Simulation summary

## SrCaCu3O5 in Imm2
RPBE results
formation energy per atom: -1.46 eV/atom

## Hf3W3C5 in Cm
revPBE results
remark: doubtful: it includes the strain energy of another functional's geometry
formation energy per atom: -0.51 eV/atom

## CdHg7Zn2Te10 in P1
PET-OMAD-S (machine-learned potential) results
formation energy per atom: -0.21 eV/atom

## YSc2N3 in P-3m1
DFT (PBEsol) results
formation energy per atom: -1.98 eV/atom